Simulation summary

When monoclinic S2Se2SnZr (C2/m) is calculated with r2SCAN+rVV10 (remark: doubtful: it includes the strain energy of another functional's geometry), the ΔEf is -1.07 eV per atom.
When La18Ir3Co2Ni (P-1) is calculated with r²SCAN, the ΔEf is -0.25 eV per atom.
When tetragonal Cu2GaInS4 (I-42m) is calculated with r²SCAN, the ΔEf is -0.68 eV per atom.
When tetragonal CuSr2 (I4/mmm) is calculated with r2SCAN+D3(BJ), the ΔEf is 0.08 eV per atom.
We ran PBEsol on triclinic HgMgSe2Te2Zn2 (P1) and found that its ΔEf is -0.55 eV per atom.
When tetragonal Pd4Sc5Zn (P4/mmm) is calculated with LDA (remark: doubtful: it includes the strain energy of another functional's geometry), the ΔEf is -0.79 eV per atom.
When orthorhombic GaNi2Y2 (Immm) is calculated with LDA (remark: doubtful: it includes the strain energy of another functional's geometry), the ΔEf is -0.59 eV per atom.
We ran HSE06 on Y2Pt2Pd4B (I4/mmm) and found that its ΔEf is -1.09 eV per atom.